Crystal  Space group  System  Functional  Remark  Substitution energy [eV]
ordered W$_{0.75}$Mo$_{0.25}$S$_{0.25}$Se$_{1.75}$  Pm, monoclinic  $\mathrm{As_{Se}}$ center (site 6 of 7), 1 of 14 replaced  rVV10  -  1.36
filled skutterudite CaFe$_4$Sb$_{12}$  -  $\mathrm{Si_{Sb}}$ center, 1 of 24 replaced  PET-OMat-S (machine-learned potential)  -  0.73
ordered CuIn$_{0.5}$Al$_{0.5}$S$_{1.5}$Se$_{0.5}$  P1, triclinic  $\mathrm{Hg_{Cu}}$ center (site 1 of 2), 1 of 8 replaced  HSE06  doubtful: it includes the strain energy of another functional's geometry  2.09
pyrite platinum pernitride  -  $\mathrm{Au_{Pt}}$ center, 1 of 8 replaced  r²SCAN  doubtful  2.95
Ca2Pt3PdAl4  P-4m2  Au substituting for Pt (4-fold site), 1 in 12  SevenNet-0 (machine-learned potential)  doubtful: it relaxed to a cell whose proportions differ from the given one's by over 8%  0.69
CsCl-type ruthenium aluminide  -  $\mathrm{Bi_{Ru}}$ center, 1 of 16 replaced  r2SCAN+rVV10  -  2.57
K$_2$SrThSe$_4$  P2/m, monoclinic  $\mathrm{La_{Th}}$ center, 1 of 4 replaced  SevenNet-0 (machine-learned potential)  -  0.25
Pb2Sn2Se3Te  Pmmm  Bi substituting for Sn, 1 in 8  optPBE-vdW  doubtful: it includes the strain energy of another functional's geometry  0.65
RhCu2In  P4/mmm  Hg substituting for In, 1 in 8  PET-OMat-S (machine-learned potential)  -  0.90
Hf3Sn2S7Se3  P3m1  P substituting for Se (site 3 of 3), 1 in 9  r2SCAN+rVV10  doubtful: it includes the strain energy of another functional's geometry  1.94
Fe$_2$AlGe  Fm$\bar{3}$m, cubic  $\mathrm{Si_{Ge}}$ center, 1 of 8 replaced  r2SCAN+rVV10  -  -1.05
MgHf$_3$Pd$_{12}$  P4/mmm, tetragonal  $\mathrm{Zn_{Pd}}$ center (site 1 of 5), 1 of 24 replaced  MACE-MPA-0 (machine-learned potential)  -  0.00
Ca$_6$Al$_2$O  C2/m, monoclinic  $\mathrm{N_{O}}$ center, 1 of 4 replaced  r2SCAN+D3(BJ)  -  3.40
V$_5$Se$_4$  I4/m, tetragonal  $\mathrm{Sb_{V}}$ center (12-fold site), 1 of 15 replaced  r²SCAN  -  3.34
YPt6B2  P-31m  Ga substituting for B, 1 in 6  HSE06  -  1.54
HfZr2B6  P6/mmm  Ti substituting for Zr, 1 in 12  r²SCAN  -  0.21